Task: estimate the ωB97X-D3(BJ) result for gaseous SnF3Cl (name: chlorotrifluorotin).
Answer: stockholder (Hirshfeld) charge on Sn 0.86 e, Hirshfeld charge on each F atom -0.26 e and stockholder (Hirshfeld) charge on Cl -0.10 e

Task: estimate the r2SCAN with a full core hole result for an O atom (of a hydroxyl; neighbours In at 2.18 Å (which has 6 O), In at 2.21 Å (5 O), In at 2.24 Å (6 O); H at 0.988 Å; 0.99 Å from the defect) at interstitial H (charge +1; as a hydroxyl; nearest metals In at 2.5 Å, In at 2.6 Å, In at 2.8 Å, In at 2.9 Å and In at 2.9 Å) in amorphous In-Ga oxide (In:Ga = 3:1) (1 eV broadening, energy scale calibrated to ZnO's measured peak) (remark: not checked against measurements; a learned potential made the glass).
Answer: cross section at the 1st of 2 maxima in the O K-edge NEXAFS spectrum 1.10 Mb and O K-edge XAS peak cross-section (peak 2 of 2) 1.14 Mb

Task: estimate the r2SCAN ΔSCF on r2SCAN+rVV10 geometries result for a surface O atom (bonded to Zn and 2 Ga, and to In of the adsorbate; 0.5 Å below the adsorbate-free surface's top heavy atom) beside the adsorbed product of the step O-In(acac)2* + H2O → O-In(OH)(acac)* + Hacac (earlier: In(acac)3 binds at O-H and loses acac as Hacac) on a-InGaZnO$_4$ with OH coverage of 6.9 nm⁻² (coverage 0.86 per nm²) (remark: its lab check passed, but had no case like this; one small patch, and a learned potential made the glass; the surface is metastable, as it has a lower form; the product may have lower forms).
Answer: O 1s BE (vs. E$_{vac}$ of the adsorbate-free surface, one-point calibration to experiment) 535.54 eV, O 1s CLS relative to the substrate component 0.99 eV, O 1s initial-state shift vs. the substrate line 0.60 eV and final-state relaxation term in BE(O 1s) − BE(substrate O 1s) 0.39 eV

Q: What does r2SCAN-D4//PBE0-D3(BJ) give for the gas-phase reaction Ba(OtBu)2 → Ba(OH)(OtBu) + Me2C=CH2 (remark: not checked against measurements)?
A: The ΔrH(298 K) is 68.0 kJ/mol.

Q: What does r2SCAN-D4/SMD//B3LYP-D4 with no outer waters give for the aqueous equilibrium [Ca(H2O)9]²⁺ + NH2OH ⇌ [Ca(NH2OH)(H2O)7]²⁺ + 2 H2O (ligand, in any protonation state: hydroxylamine) (remark: the same calculation in ωB97M-V/SMD missed its lab check; the method's mean absolute error on like measurements is 8.8 log units)?
A: The log₁₀ K$_{bind}$ (25 °C) is 1.5.

Task: estimate the GGA-PBEsol result for Hf$_{0.5}$Zr$_{0.5}$O$_2$ in the tetragonal P42/nmc structure with Sc replacing 6.25% of the cations, charge-balanced by vacancies on 1.56% of the O sites (clamped to the polar phase's (111) plane at -2% biaxial strain, in its own lowest orientation, one quasi-random Hf15Zr15Sc2O63 cell) (remark: the same calculation in r2SCAN+rVV10 missed its lab check; the tetragonal cell is distorted, and is tetragonal only on average).
Answer: energy referenced to the polar Pca21 film 11.0 meV per formula unit

Task: estimate the LAK + Boltzmann transport with a constant mean free path result for rock-salt ScP (space group Fm-3m) (r2SCAN structure) (remark: the same calculation in r2SCAN missed its lab check; the mean Hall coefficient's sign depends on the scattering that is assumed).
Answer: low-field Hall coefficient R$_0$ at T = 295 K -7.26 ×10⁻¹⁰ m³/C

Task: estimate the transition-state theory on HSE06-D3(BJ)//r2SCAN+rVV10 result for WF6 adsorbed on a full inhibitor layer of bis(dimethylamino)dimethylsilane (bound by SiMe2(NMe2)2 + H* → SiC4H12N* + C2H7N; 2.1 per nm²) on amorphous SiO$_2$ with 4.1×10¹⁴ OH/cm² (1.45 nm² cell) (remark: not checked against measurements; one patch of a glass that a learned potential made; the slab has a lower form; with estimated vibrations).
Answer: lg(k$_{des}$/s⁻¹), molecular desorption, T = 250 °C 12.4 and lg(k$_{des}$/s⁻¹), molecular desorption, T = 400 °C 13.1